DFT results

HSE06 predicts that rhombohedral Al₄C₃ in No. 166 has a theoretical band gap of 2.15 eV. Experiment gives Al4C3 (R-3m) a band gap of 3.0 eV (approximate value).

r2SCAN+rVV10 predicts that the lithium gallium carbide Li₁₉Ga₈C₄₈ in No. 156 has a theoretical band gap of 0.00 eV.

HSE06 predicts that the scandium aluminum oxide ScAlO₃ in No. 185 has a theoretical band gap of 6.36 eV.

HSE06 with spin-orbit coupling gives the rubidium lead bismuth selenide RbPb₂BiSe₄ in No. 160 a theoretical band gap of 0.37 eV.

r²SCAN predicts that W4Ga2C3 in P63/mmc has a theoretical band gap of 0.00 eV.

HSE06 predicts that Lu14Si14O47 in Cm has a theoretical band gap of 3.49 eV.

r²SCAN predicts that the Ca-Ir compound Ca₄Ir₃ in No. 220 has a theoretical band gap of 0.00 eV.

DD-r2SCANH with spin-orbit coupling gives the thallium cadmium oxide Tl₂CdO₂ in No. 166 a theoretical band gap of 1.48 eV.

HSE06 predicts that KNaLiTlF₆ in No. 4 has a theoretical band gap of 5.51 eV.

PBEsol gives ordered Cs₀.₇₅K₀.₂₅RaBiTeO₆ in No. 111 a theoretical band gap of 1.14 eV.

HSE06 gives Ho2YbN2 in P-3m1 (remark: 4f levels left out) a theoretical band gap of 0.25 eV.

r²SCAN predicts that Sc3MgN in Pm-3m has a theoretical band gap of 0.00 eV.

r²SCAN predicts that the calcium zirconium oxide CaZrO₃ in No. 148 has a theoretical band gap of 5.39 eV.

HSE06 predicts that Co₈(TeO₄)(SO₄)₇ in No. 35 has a theoretical band gap of 4.15 eV.

DD-r2SCANH gives the calcium scandium oxide Ca₃Sc₄O₉ in No. 12 a theoretical band gap of 5.65 eV.

r2SCANh predicts that PbGe8Si7S32 in P-4 has a theoretical band gap of 2.63 eV.

r2SCAN+rVV10 predicts that Li₂MgB₄C₄ in No. 15 has a theoretical band gap of 1.29 eV.

r2SCAN+U gives the copper vanadium oxide CuVO₄ in No. 74 a theoretical band gap of 0.44 eV.

r2SCAN+rVV10 predicts that KBaSr8Cu9P9 in R3m has a theoretical band gap of 0.00 eV.

r2SCAN+rVV10 gives the tin sulfide Sn₂S₃ in No. 166 a theoretical band gap of 0.00 eV. Measurements on Sn2S3 (Pnma) find a band gap of 1.1 eV.

r2SCANh predicts that AgPbCu15Zn7Sn8S32 in P1 has a theoretical band gap of 1.07 eV.

r²SCAN gives ordered MnCoNiSn₀.₅Ge₀.₅ in No. 166 a theoretical band gap of 0.00 eV.

r2SCAN+rVV10 predicts that Bi₂ThO₄Te in No. 123 (remark: without spin-orbit coupling) has a theoretical band gap of 0.00 eV.

HSE06 gives LiCa4AgAs2Se2 in Pmmn a theoretical band gap of 1.37 eV.

r²SCAN gives the vanadium oxide V₁₁O₁₇ in No. 166 a theoretical band gap of 0.00 eV.

DD-RSH-CAM with spin-orbit coupling predicts that the hafnium sulfide HfS₃ in No. 11 has a theoretical band gap of 2.24 eV. Experimentally, HfS3 (P21/m) has an optical gap of 2.8 eV (ZrSe3 type, optical absorption).

r²SCAN predicts that Ca3Al2Te2O12 in I41/acd has a theoretical band gap of 3.64 eV.

HSE06 gives the nickel iron thorium nitride NiFeTh₃N₅ in No. 12 a theoretical band gap of 0.00 eV.

r2SCAN+rVV10 gives LaAl3O6 in C2/c a theoretical band gap of 4.61 eV.

HSEsol predicts that SrCa2O3 in I4/mmm has a theoretical band gap of 4.92 eV.

HSE06 gives Ba₃Bi₂(PO₄)₄ in No. 15 a theoretical band gap of 5.60 eV.

r2SCANh predicts that ordered Hg₀.₂₅Cd₀.₇₅O in No. 121 has a theoretical band gap of 0.22 eV.